Within r²SCAN+rVV10, C₁₀H₂₄ClGaN₂O₂ (P1̄) is found to have a V_zz(Ga) of -6.05 ×10²¹ V/m², an EFG asymmetry parameter η at the Ga site of 0.78, an absolute value of the nuclear quadrupole coupling constant of gallium of 25.0 MHz, a highest zero-field quadrupole resonance frequency of the Ga nuclei of 13.7 MHz, a V_zz(Cl) of 14.9 ×10²¹ V/m² and an EFG asymmetry parameter η at the Cl site of 0.17.
LiLuCu₂F₈ (I422) was studied in HSE, where its theoretical band gap equals 5.53 eV.
UIr (Cmcm) was studied in r²SCAN, where its mean Bader charge on uranium atoms equals 1.47 e and its mean Bader charge on iridium atoms equals -1.47 e.
KTlV₂O₆ (C2/c) was studied in r²SCAN, where its V 3d orbital occupancy per atom equals 3.0, its mean energy of the filled vanadium 3d states measured from the valence band edge equals -3.44 eV, its O 2p orbital occupancy per atom equals 4.8 and its mean energy of the filled oxygen 2p states measured from the valence band edge equals -2.48 eV.